Crystal, Symmetry, Method, Result
Ti6ZnSn, Pm-3, HSE, Hill-averaged Poisson ratio 0.263; longitudinal acoustic velocity (polycrystalline average) 6.083 km s⁻¹; transverse sound velocity vt of the polycrystalline aggregate 3.447 km s⁻¹; Debye temperature ΘD from the average sound velocity 444.4 K
Be2Zn2STe3, "Pmm2, #25", GGA-PBEsol, static dielectric constant 10